According to PBEsol, MgAg₂ZrSe₄ (I4̄) (+1.2% biaxial strain in the (001) plane) has an effective mass of electrons of 0.68 m₀.
At the SG4 level, Ba₂InGaO₅ (Cm) (+0.5% biaxial strain in the (001) plane) shows an effective mass of electrons of 0.32 m₀.